Calculated properties

third transition state in the aqueous cleavage of the Si-Si bond of Si(OH)3-Si(SiH3)2GeH3 (a cluster model of SiGe) by HF, 3 further explicit waters, etchant at 1 mol/L, associative path; at this point: H transfer by ωB97M-V/SMD//B3LYP-D4 -> charge of the central Si in Knizia's intrinsic atomic orbital scheme 2.01 e, IAO charge q(Si) of the leaving atom -0.38 e
third transition state in the aqueous cleavage of the Si-Si bond of SiH2(OH)-Si(SiH3)2GeH3 (a cluster model of SiGe) by HF2⁻, 3 further explicit waters, etchant at 1 mol/L, associative path; at this point: H transfer by ωB97M-V/SMD//B3LYP-D4 -> charge of the central Si in Knizia's intrinsic atomic orbital scheme 1.43 e, IAO charge q(Si) of the leaving atom -0.31 e
transition state 3 for the OH⁻-mediated scission of the Si–Si bond in Si(OH)3–SiH2F (model cluster for Si) in water, 3 further explicit waters, etchant at 1 mol/L, associative path; at this point: H transfer by ωB97M-V/SMD//B3LYP-D4 -> charge of the central Si in Knizia's intrinsic atomic orbital scheme 1.91 e, IAO charge q(Si) of the leaving atom 0.48 e
transition state 3 for the NH2O⁻-mediated scission of the Si–Si bond in SiH(SiH3)F–SiH3 (model cluster for Si) in water, 3 further explicit waters, etchant at 1 mol/L, associative path; at this point: Si-O forms by ωB97M-V/SMD//B3LYP-D4 -> charge of the central Si in Knizia's intrinsic atomic orbital scheme 1.25 e, IAO charge q(Si) of the leaving atom -0.33 e
the fourth transition state in the aqueous cleavage of the Si-Si bond of Si(SiH3)F2-SiH3 (a cluster model of silicon) by HF2⁻, 6 further explicit waters, etchant at 1 mol/L, associative path; at this point: 2 H transfers by ωB97M-V/SMD//B3LYP-D4 -> charge of the central Si in Knizia's intrinsic atomic orbital scheme 1.67 e, IAO charge q(Si) of the leaving atom -0.22 e
the third transition state in the aqueous cleavage of the Si-Ge bond of Si(GeH3)(OH)2-GeH3 (a cluster model of SiGe) by F⁻, 1 further explicit water, etchant at 1 mol/L, associative path; at this point: H transfer by ωB97M-V/SMD//B3LYP-D4 -> charge of the central Si in Knizia's intrinsic atomic orbital scheme 1.62 e, IAO charge q(Ge) of the leaving atom -0.07 e
third transition state in the aqueous cleavage of the Si-Si bond of Si(OH)2-Si on an edge of a ten-atom cage cut from silicon and capped with H, as on a (100) face (a cluster model of silicon) by OH⁻ with N(CH3)4⁺, 3 further explicit waters, etchant at 1 mol/L, its parts already together, associative path; at this point: H transfer by ωB97M-V/SMD//B3LYP-D4 -> charge of the central Si in Knizia's intrinsic atomic orbital scheme 1.57 e, IAO charge q(Si) of the leaving atom -0.18 e
second intermediate in Si–Ge bond cleavage of Si(OH)3-Ge(SiH3)3 (SiGe cluster model) by HF in water, 3 further explicit waters, etchant at 1 mol/L, associative path; at this point: with the bond broken and a new group on the center by ωB97M-V/SMD//B3LYP-D4 -> charge of the central Si in Knizia's intrinsic atomic orbital scheme 2.00 e, IAO charge q(Ge) of the leaving atom -0.63 e, WBI(Si–F, new bond) 0.62